Crystal, Symmetry, Case, Method, Result
Cu5Al11, P4mm, "Pt substituting for Cu (site 2 of 5), 10% Pt", r2SCAN, unit-cell edge length a 3.875 angstrom; lattice parameter c 15.31 angstrom; average distance from the dopant site to its 12 nearest neighbors 2.764 angstrom; lattice volume change on a per-atom basis -0.016 %
LiCdPSe4, I-4, "Zn substituting for Li, 1 in 5", r2SCAN, unit-cell edge length a 6.203 angstrom; lattice parameter c 9.743 angstrom; average distance from the dopant site to its 4 nearest neighbors 2.480 angstrom; lattice volume change on a per-atom basis -1.604 %
AlCuAg2Se4, I-4, "cobalt replacing copper (CoCu), 1 in 4", PBEsol, unit-cell edge length a 5.764 angstrom; lattice parameter c 11.11 angstrom; average distance from the dopant site to its 4 nearest neighbors 2.274 angstrom; lattice volume change on a per-atom basis -0.297 %
Pd2P, Cmc21, -, PBEsol, unit-cell edge length a 3.232 angstrom; unit-cell edge length b 16.61 angstrom; lattice parameter c 6.347 angstrom
L21 AlCo2Ta, -, "copper replacing cobalt (CuCo), 1 in 16", r2SCAN, unit-cell edge length a 5.934 angstrom; average distance from the dopant site to its 8 nearest neighbors 2.591 angstrom; lattice volume change on a per-atom basis 0.639 %
Ta2PtS6, C2/m, -, r2SCAN+D3(BJ), unit-cell edge length a 11.88 angstrom; unit-cell edge length b 3.272 angstrom; lattice parameter c 9.944 angstrom; D_calc 7.151 g/cm^3; average nearest-neighbour interatomic distance 2.397 angstrom; conventional-cell β 115.8 °
Ga8Te5Se3, Pm, -, r2SCAN+D3(BJ), unit-cell edge length a 6.828 angstrom; unit-cell edge length b 3.959 angstrom; lattice parameter c 16.74 angstrom; D_calc 5.259 g/cm^3; average nearest-neighbour interatomic distance 2.502 angstrom; conventional-cell β 90.74 °
CuCo4WNb2, Pmmm, -, r2SCAN, unit-cell edge length a 3.667 angstrom; unit-cell edge length b 3.675 angstrom; lattice parameter c 7.561 angstrom; D_calc 10.90 g/cm^3; average nearest-neighbour interatomic distance 2.555 angstrom; mean separation ⟨d⟩ between copper and its 12 closest neighbors 2.680 angstrom
Mo2W3Nb3, Immm, -, r2SCAN, unit-cell edge length a 4.523 angstrom; unit-cell edge length b 4.541 angstrom; lattice parameter c 12.83 angstrom; D_calc 12.88 g/cm^3; average nearest-neighbour interatomic distance 2.766 angstrom; minimum interatomic distance 2.758 angstrom
Bi2Rh2Sr, P21/m, -, r2SCAN, unit-cell edge length a 4.860 angstrom; unit-cell edge length b 4.788 angstrom; lattice parameter c 10.43 angstrom; D_calc 9.739 g/cm^3; average nearest-neighbour interatomic distance 2.799 angstrom; conventional-cell β 92.06 °
Ga7Te10, R32, "antimony replacing tellurium (SbTe) (site 1 of 5), 1 in 20", r2SCAN, unit-cell edge length a 14.64 angstrom; lattice parameter c 17.89 angstrom; average distance from the dopant site to its 3 nearest neighbors 2.642 angstrom; lattice volume change on a per-atom basis -0.135 %
ω-titanium, -, "substitutional lead (PbTi) (14-fold site), 1 in 36", r2SCAN, unit-cell edge length a 4.588 angstrom; lattice parameter c 2.821 angstrom; average distance from the dopant site to its 14 nearest neighbors 3.019 angstrom; lattice volume change on a per-atom basis 0.753 %